DFT results

Compound  Symmetry  System  Method  Remark  Result
ScInO3  R32  -  PBE  -  calculated minimum direct band gap 3.015 eV
Nb2Ti2CN3  Pmmm  biaxially strained by +1% in the (100) plane  PET-OMAD-S (machine-learned potential)  -  volume per atom 10.3 Å³ per atom
sodium lithium niobium sulfide (NaLiNbS2)  P3m1  -  revTPSS  -  calculated energy gap 0.00 eV
Hg4Cr2As3I3  Pm  +0.75% biaxial strain in the (100) plane  PBEsol  -  total magnetic moment per atom 0.66 μ_B/atom
palladium platinum germanide (PdPtGe2)  Pmn2_1  -  LDA  -  DOS near EF (about ±0.2 eV) 0.284 states/eV per atom
PbCsBr2I  P4/mmm  biaxially strained by -0.8% in the (100) plane  PBE+D3  -  strain energy 0.976 meV atom⁻¹; mean biaxial stress (tension positive) -0.441 GPa
AlCdS2Cl  P2/m  at the lattice parameters of CdScS2Cl  r²SCAN  doubtful  hole effective mass (harmonic mean over directions) 1.171 m₀
Bi5SbTe9  -  nanosheet  HSE06@PBE  -  calculated energy gap 1.30 eV
Ru2Ta4C3N3  P-62m  at the lattice parameters of Ta4Nb2C3N3  PBE  -  calculated energy gap 0.00 eV
CoFeN2  P-4m2  -  PET-OMat-S (machine-learned potential)  without LO-TO splitting  highest Γ-point phonon frequency 611 cm-1
CdZn3Se2Te2  Pm  at 1 GPa  PBEsol  -  volume per atom 25.9 Å³ per atom
niobium molybdenum rhenium sulfide (Nb2MoReS8)  Pmm2  uniaxial [100] strain of +1.6%, laterally clamped  PBE+D3(BJ)  -  average distance from each atom to its closest neighbor 2.410 angstrom; shortest bond length from Nb to its first coordination sphere 2.444 angstrom; longest center-to-vertex distance in the Nb coordination polyhedron 2.460 angstrom